Calculated properties

Ti3IrO (Cmcm) | r2SCAN | mean atomic volume 13.4 Å3/atom
MgB7 (Imma), Na interstitial (Na(i)) | a hydrogen-like model (on r2SCAN's band mass) (remark: a hydrogen-like estimate) | donor ionisation energy (EC − ED) 0.01 eV | deepest defect transition level, from the nearer of the VBM and CBM 0.01 eV
Bi3Cd5O12 (P-62m) | r2SCAN | shear modulus 42 GPa | Young modulus 114 GPa
Na3OBr (Pm-3m), (110) surface | r2SCAN | surface energy 0.58 J m⁻²